Simulation summary

crystal; space group; system; method; remark; result
InCu₂La(111); Fm-3m, No. 225; outermost layer Cu, subsurface In and, on the other side, outermost layer La, subsurface Cu; DFT (r2SCAN); -; "mean surface excess energy per unit area 1.06 J m-2; average tensile surface stress (τ11 + τ22)/2 3.2 N/m"
ferroelectric NbLiO₃; R3c, No. 161; substitutional chromium on the lithium site; hybrid DFT (HSE06); further charges may be stable; luminescence band width at 300 K for capture of an electron by the defect with charge +3 0.75 eV